Calculated properties

- AlN, Ru<sub>Al</sub> center, charge +2, spin 1/2, about Cs symmetry, nucleus: Al with 4 N at 1.87 to 1.96 Å, 3.2 Å from the atom with the most spin: DD-PBE0 on HSE06 geometries ²⁷Al nuclear quadrupole coupling constant (NQCC) 6.95 MHz, site spin magnetisation (Voronoi-cell integration) 0.007 electrons
- α-Al2O3 [R-3c], Bi on Al's site, charge -1, spin 1/2, about C3 symmetry, nucleus: Al with 6 O at 1.80 to 1.99 Å, 3.92 Å from the atom with the most spin, mean of 3 alike: r2SCAN on HSE06 geometries ²⁷Al nuclear quadrupole coupling constant (NQCC) -5.01 MHz, site spin magnetisation (Voronoi-cell integration) 0.002 electrons